Calculated properties

compound & space group & system & method & result \\
\hline
cubic Ca$_{2}$ZrPdO$_{6}$ & Fm$\bar{3}$m, #225 & keeping the Ba$_{2}$ZrPdO$_{6}$ lattice & TASK & computed band gap 1.59 eV \\
monoclinic ordered Cd$_{0.4}$Zn$_{0.6}$Se$_{0.2}$S$_{0.2}$Te$_{0.6}$ & Cm, #8 & - & DFT-PBEsol & volume per atom 27.3 Å3/atom \\